First-principles data

Task: estimate the DFT (PBEsol) result for Au₅Cu₃ (space group I4mm).
Answer: mean density of states in a window of roughly ±0.2 eV centred on E_F 0.276 states/eV per atom

Q: What does rev-vdW-DF2 give for Ir₃CuAl₆ (space group P3m1) (+2% isotropic strain within the (0001) plane)?
A: The mean density of states in a window of roughly ±0.2 eV centred on E_F is 0.438 states/eV per atom.

Q: What does WC give for Mo4NiGaC2 (space group P-6m2) (on the lattice of V4NiGaC2)?
A: The mean density of states in a window of roughly ±0.2 eV centred on E_F is 0.846 states/eV per atom.

Task: estimate the r2SCAN-L result for AgAu₂Sb (space group Pmmm).
Answer: mean density of states in a window of roughly ±0.2 eV centred on E_F 0.350 states/eV per atom